## TiSi (space group #62), rearranged defect that replaces one Ti with B
LAK + defect scattering theory results
remark: not checked against measurements; only the initial slope, as a whole at.% may add far less; less reliable, as a host atom has left its site
residual resistivity in the dilute limit (averaged over directions): 71.6 μΩ cm per at.%